Calculated properties

At the transition-state theory on r2SCAN+rVV10 level, the reaction SiH2(NEt2)2 → SiH(NEt2)2* + H* (SiH2(NEt2)2 = bis(diethylamino)silane) at a full inhibitor layer of (dimethylamino)trimethylsilane (bound by SiMe3(NMe2) → SiC5H14N* + ½ H2; 2.0 per nm²) on clean Mo(110) surface (10 Pa gas pressure, 1.54 nm² cell) (remark: not checked against measurements; from a constrained structure, not a true saddle; the inhibitors move aside, over an unknown barrier; the top may be a constrained point on the way into the layer; with estimated vibrations) shows an Arrhenius activation energy for reaction from the adsorbed state (250 °C) of 0.61 eV, a log10 of the prefactor of the reaction from the adsorbed state in s⁻¹ at 250 °C of 12.1, a log10(k/s⁻¹) from the adsorbed state at 250 °C of 6.2, a lg(k$_{rev}$/s⁻¹), T = 250 °C of -4.6 and a log10 of the reaction probability at 250 °C of -8.1.